Calculated properties

compound, symmetry, case, theory, result
KHg₂InSe₄, "I222, #23", +1.5% [100]/[010] shear strain, r2SCAN, lowest ω_opt(Γ) (< 0 if imaginary) 35.74 1/cm; mean clamped-ion dielectric constant 5.796; polarization-averaged long-wavelength refractive index 2.408
ordered Mg₁.₅Zn₀.₅SiO₄, "Cm, #8", -, rigid-ion Morse (force field), lowest ω_opt(Γ) (< 0 if imaginary) 65.03 1/cm